TaSn3S5Te3 in Pm was studied in r²SCAN+rVV10, where its average distance from Te to its 3 nearest neighbors equals 2.901 Å.

Within HSE, hafnium tungsten silicide (HfWSi) in Pnma, No. 62 is found to have a D(E) averaged from about 0.4 eV below to about 0.4 eV above EF of 0.315 states/eV per atom.

Within r²SCAN, B3AlP2Sb2 in P3m1, No. 156 is found to have a ρ of 4.425 g/cm3, an average nearest-neighbor distance of 2.163 Å, a lattice parameter a of 3.617 Å, a lattice constant c of 12.09 Å and a B-site bond length averaged over the 4 nearest neighbours of 2.208 Å.

TaZrC in P31m was studied in r²SCAN, where its ρ(300 K) equals 121 micro-ohm cm.

Within HSE, Cd5Se3Te2 in Imm2, No. 44 ((010) plane strained biaxially by -1.6%) is found to have a maximum distance from Cd to its first-shell neighbors of 2.830 Å and a perpendicular strain ε⊥ along the (010) normal of 1.521 %.

Within PET-OMAD-S (machine-learned potential), BaMgCd in P-6m2 (on the lattice of BaMgAg) is found to have a lowest optical-branch frequency at the BZ center (negative for an imaginary mode) of 72.42 1/cm.

intermetallic AgLaYAl in F-43m, No. 216 was studied in GGA-PBEsol, where its bulk modulus B0 equals 61 GPa.

Within r²SCAN, Ge5S2Se3 in R-3m is found to have a lowest optical-branch frequency at the BZ center (negative for an imaginary mode) of -131.8 1/cm.

Within TASK, Rb2SCl4I2 in I4/mmm, No. 139 is found to have a calculated min. direct gap of 1.460 eV.

intermetallic NbW in Cmmm, No. 65 (7.5 GPa) was studied in HSE, where its calculated band gap equals 0.0 eV.

Within WC, sodium zinc arsenide (NaZnAs) in P6_3/mmc, No. 194 is found to have a calculated min. direct gap of 0.408 eV.

GaB2As2Sb in P3m1, No. 156 was studied in HSE, where its calculated min. direct gap equals 1.002 eV, its hole effective mass mh* harmonically averaged over directions equals 0.194 m₀, its G_VRH equals 76.63 GPa, its Hill Young's modulus EH equals 182.8 GPa, its elastic stiffness c11 equals 204.7 GPa and its elastic stiffness c12 equals 43.56 GPa.

VHfS2Te2 in P-3m1, No. 164 was studied in r²SCAN+rVV10, where its formation energy per atom equals -0.9 eV/atom.

CsRbMg2Sb2 in P4mm was studied in GGA-PBEsol, where its hole effective mass mh* harmonically averaged over directions equals 0.467 m₀, its G_VRH equals 12.64 GPa, its Hill Young's modulus EH equals 31.39 GPa, its elastic stiffness c11 equals 49.46 GPa and its elastic stiffness c12 equals 7.06 GPa.

gallium aluminum arsenide (GaAl2As3) in P3m1, No. 156 ((10-10) plane strained biaxially by -1%) was studied in r²SCAN, where its mean atomic volume equals 23 Å3/atom.

intermetallic Zn5Cu4 in I4/mmm, No. 139 (16 GPa) was studied in GGA-PBEsol, where its mean atomic volume equals 11 Å3/atom.

Within vdW-DF2, Cd4K2Cs2AsP3 in Cm, No. 8 (remark: doubtful: the gap is so narrow that the bands may be crossed or inverted) is found to have a calculated band gap of 0.1 eV.

intermetallic CuAgZn2 in Fm-3m, No. 225 was studied in WC, where its mean atomic volume equals 14 Å3/atom.

Within GGA-PBEsol, intermetallic WRh2 in Immm, No. 71 (in the WCo2 lattice) is found to have a lowest optical-branch frequency at the BZ center (negative for an imaginary mode) of 178.3 1/cm.

intermetallic ScRh3 in Pm-3m, No. 221 (in the TaRh3 lattice) was studied in rVV10, where its D(E) averaged from about 0.2 eV below to about 0.2 eV above EF equals 0.927 states/eV per atom and its average Fermi velocity equals 3.967 10⁵ m/s.

HfNH in F-43m was studied in PBEsol+U, where its lowest optical-branch frequency at the BZ center (negative for an imaginary mode) equals 382.4 1/cm.

Within r²SCAN, tin silicide (SnSi3) in Pmmn, No. 59 is found to have a ρ of 3.598 g/cm3, an average nearest-neighbor distance of 2.403 Å, a lattice parameter a of 4.035 Å, a b lattice parameter of 8.086 Å, a lattice constant c of 5.742 Å and a Sn-site bond length averaged over the 4 nearest neighbours of 2.585 Å.

vanadium molybdenum antimonide (V3Mo3Sb2) in R32, No. 155 was studied in rVV10, where its D(E) averaged from about 0.2 eV below to about 0.2 eV above EF equals 0.685 states/eV per atom.

ZnCdGeSe4 in I-4, No. 82 (uniaxial [100] strain of +2.4%) was studied in r²SCAN (remark: doubtful), where its mean electronic dielectric constant ε∞ equals 6.959 and its long-wavelength index of refraction (isotropic average) equals 2.638.

Within HSE, In4Al2N5P in P3m1 is found to have a calculated band gap of 0.0 eV.

Within MACE-MPA-0 (machine-learned potential), intermetallic Hf2Ti2Ru in R-3m, No. 166 (remark: without LO-TO splitting) is found to have a top zone-centre optical mode of 184 1/cm.

Within rVV10, vanadium zinc aluminum nitride (V4ZnAlN2) in P-6m2, No. 187 is found to have a mean atomic volume of 12 Å3/atom.

AgRbH2I4 in I222, No. 23 was studied in r²SCAN+D3(BJ), where its calculated min. direct gap equals 3.530 eV.

Within PET-OMAD-S (machine-learned potential), tin antimonide (Sn7Sb) in I-42m, No. 121 (in the Sn7Ge lattice) is found to have a lowest optical-branch frequency at the BZ center (negative for an imaginary mode) of 32.44 1/cm.

Within GGA-PBEsol, hafnium ruthenium nitride (Hf2RuN3) in I4/mmm, No. 139 is found to have a D(E) averaged from about 0.2 eV below to about 0.2 eV above EF of 0.355 states/eV per atom, a G_VRH of 92.33 GPa, a Hill Young's modulus EH of 249.0 GPa, an elastic stiffness c11 of 479.4 GPa, an elastic stiffness c12 of 241.1 GPa and an elastic stiffness c13 of 133.5 GPa.

magnesium zinc selenide (MgZnSe2) in R-3m, No. 166 was studied in SCAN+rVV10, where its formation energy per atom equals -0.9 eV/atom.

Within r²SCAN, tantalum cobalt silicide (Ta4CoSi) in I422, No. 97 is found to have a mean atomic volume of 16 Å3/atom.